[Stillinger-Weber (force field)] CdHgSSe (space group P3m1): volume per atom = 26 Å³ per atom